Calculated properties

Q: What does PBE0-D3(BJ)//ωB97X-D3(BJ) give for the gas-phase dissociative electron attachment e⁻ + ZnMe(NMe2) → Zn(NMe2)⁻ + CH3 (remark: not checked against measurements)?
A: The Eth (thermochemical, 0 K) is 1.79 eV.

Task: estimate the ωB97M-V//ωB97X-D3(BJ) result for the gas-phase dissociative electron attachment e⁻ + GeCl3(SMe) → GeCl2(SMe) + Cl⁻ (remark: not checked against measurements).
Answer: Eth (thermochemical, 0 K) 0.21 eV